First-principles data

Ta2NbSn2 (#127)
functional: PET-OMAD-S (machine-learned potential)
remark: without LO-TO splitting
highest-frequency Γ mode without LO–TO splitting: 253 1/cm

MoNb6Pd (I4/mmm)
functional: HSE06 hybrid DFT
electronic density of states near the Fermi level (within about 0.2 eV): 0.560 states/eV per atom
G_H: 68.61 GPa
aggregate Young's modulus Y (VRH): 185.0 GPa
second-order elastic constant C11: 301.6 GPa
second-order elastic constant C12: 170.8 GPa
second-order elastic constant C13: 150.0 GPa

potassium lithium sulfate (#216)
functional: DFT (PBEsol)
G_H: 6.78 GPa
aggregate Young's modulus Y (VRH): 19.32 GPa
second-order elastic constant C11: 44.04 GPa
second-order elastic constant C12: 41.75 GPa
second-order elastic constant C44: 17.49 GPa

YScGa2N4 (#123)
functional: HSE06 hybrid DFT
bulk modulus B_0: 197 GPa

Pt2Co3 (#166)
functional: EAM (force field)
remark: without LO-TO splitting
highest-frequency Γ mode without LO–TO splitting: 279 1/cm

TaAu5 (P4/mmm)
functional: HSE06 hybrid DFT
atomic volume: 17.5 A^3/atom

La3CoSn (Pm-3m), +0.8% biaxial strain in the (111) plane
functional: OFR2
electronic density of states near the Fermi level (within about 0.2 eV): 0.721 states/eV per atom
energy relative to the unstrained structure: 1.080 meV atom⁻¹
mean in-plane stress σ_∥ (positive = tensile): 0.878 GPa

NbMo2 (#63), under 6 GPa pressure
functional: DFT (PBEsol)
remark: without LO-TO splitting
highest-frequency Γ mode without LO–TO splitting: 277 1/cm